Sn₃Te(001) [P4/mmm] by r2SCAN+rVV10 => work function 4.35 eV
LiTaO2 [P63/mmc] by r2SCAN+D4 => density 9.70 g/cm³, energy above competing phases -35 meV/atom
Fe₆Co [R3̄m] by r2SCAN => density 8.10 g/cm³, energy above competing phases 8 meV/atom, cohesive energy 4.74 eV/atom, states at Fermi level 0.60 per eV per atom
Ac₃Pt₈Au(112̄6) [R3m] by r2SCAN => surface energy 1.32 J/m²
Sc₅GeTe₄ [R3̄m] by r2SCAN => density 5.41 g/cm³, energy above competing phases 2 meV/atom, cohesive energy 4.60 eV/atom, states at Fermi level 0.48 per eV per atom
La₅B₂N₆ [C2/m] by Meep, on r2SCAN+rVV10 => wire-grid extinction ratio at 365 nm 11.4 dB, wire-grid transmittance at 365 nm 77 %
AgZnGaSe3 [C2221], (201) surface by r2SCAN => surface energy 0.40 J/m²
CuAs2O6 [C2/m] by r2SCAN+U => magnetic moment 0.00 μB per atom
LiHgPO₄ [P4̄2₁m] by r2SCANh => electronic permittivity 3.15, lowest optical vibration at Γ 53 cm⁻¹, highest vibration at Γ, with the longitudinal shift 1129 cm⁻¹
BaMnP2O7 [P21/c], element: O, hole: whole by r2SCAN, with a whole hole => first inflection of the O K edge with a whole hole 535.2 eV, first peak of the O K edge with a whole hole 537.1 eV, cross-section at the first peak of the O K edge with a whole hole 1.723 Mb, tallest peak of the O K edge with a whole hole 537.1 eV
CaOsSi₂ [P2₁/m] by Eliashberg theory (on r2SCAN's linear response, with PBEsol's spin-orbit correction) => product of λ and the phonons' mean square energy in r2SCAN, with any correction for spin-orbit coupling 272 meV², logarithmic mean energy of the phonons that couple in r2SCAN, with any correction for spin-orbit coupling 16.4 meV
SrLaMgRuO₆ [P2₁] by r2SCAN => magnetic moment 0.00 μB per atom
CaAg₂Al₃ [P6/mmm] by r2SCAN => density 4.86 g/cm³, energy above competing phases -28 meV/atom, cohesive energy 3.40 eV/atom, states at Fermi level 0.25 per eV per atom
Ta2N [P-3m1] by r2SCAN => phonon-limited resistivity at 300 K 18.0 μΩ cm; vs experiment: Ta2N (hexagonal): resistivity = 263 μΩ cm
Ba2CdTe3 [Pnma], (100) surface by r2SCAN+rVV10 => surface energy 0.56 J/m²
Nd₃Rh₃Si(201̄) [C2/m] by r2SCAN => work function 2.64 eV